Calculated properties

- trigonal VAgSrF<sub>6</sub> (P-31c, #163): PBE+U total magnetic moment per atom 0.2 μ_B/atom
- hexagonal TaLiNCl (P-6m2, #187): PET-OMat-S (machine-learned potential) lowest q = 0 optical phonon frequency ν<sub>opt</sub> (minus sign if imaginary) 16.41 cm-1
- CoNiAl2 (P2/m), +1.5% biaxial strain in the (010) plane, other dimensions held: PBE electronic DOS in a window of about ±0.2 eV centered on the Fermi energy 0.688 states/eV per atom, average Fermi velocity 3.395 10⁵ m/s, spin polarization P close to the Fermi level -40.70 %, maximum local spin moment 0.841 μ_B, strain energy 5.508 meV atom⁻¹, average in-plane stress (tensile positive) 4.738 GPa
- monoclinic GaIn<sub>3</sub>P<sub>2</sub>As<sub>2</sub> (Pm, #6): PBEsol ΔE<sub>f</sub> -0.2 eV per atom